{"formula": "tetragonal intermetallic Au4Al3", "sg": "I4/mmm", "xc": "vdW-DF-cx", "remark": "doubtful: it includes the strain energy of another functional's geometry", "formation energy from the elements [eV per atom]": -0.37}
{"formula": "tetragonal Au5InSb (gold indium antimonide)", "sg": "P4/mmm", "xc": "BEEF-vdW", "formation energy from the elements [eV per atom]": -0.02}
{"formula": "LiAuTe", "sg": "F-43m", "xc": "DFT (PBEsol)", "formation energy from the elements [eV per atom]": -0.54}
{"formula": "orthorhombic FeNiCo2Ge8 (iron nickel cobalt germanide)", "sg": "Immm", "xc": "r2SCAN+rVV10", "formation energy from the elements [eV per atom]": 0.08}
{"formula": "orthorhombic intermetallic NbVNi2", "sg": "Imma", "xc": "PET-OMat-S (machine-learned potential)", "formation energy from the elements [eV per atom]": -0.12}
{"formula": "HfPdAgAl", "sg": "F-43m", "xc": "r2SCAN+SOC", "formation energy from the elements [eV per atom]": -0.48}
{"formula": "tetragonal WSiO4", "sg": "I41md", "xc": "rVV10", "remark": "doubtful: it includes the strain energy of another functional's geometry", "formation energy from the elements [eV per atom]": -2.21}
{"formula": "In5Al3P8", "sg": "R3m", "xc": "DFT (r2SCAN)", "formation energy from the elements [eV per atom]": -0.49}
{"formula": "CdInPTe", "sg": "R3m", "xc": "hybrid DFT (HSE06)", "remark": "doubtful: it includes the strain energy of another functional's geometry", "formation energy from the elements [eV per atom]": -0.38}
{"formula": "tetragonal ordered Ta0.5Nb0.5W3", "sg": "P4/mmm", "xc": "DFT (PBEsol)", "formation energy from the elements [eV per atom]": -0.08}
{"formula": "monoclinic ordered InOI0.75Br0.25", "sg": "Cm", "xc": "r2SCAN+D3(BJ)-ATM", "formation energy from the elements [eV per atom]": -1.40}
{"formula": "AuAlTe2", "sg": "R-3m", "xc": "RPA@r2SCAN", "formation energy from the elements [eV per atom]": -0.30}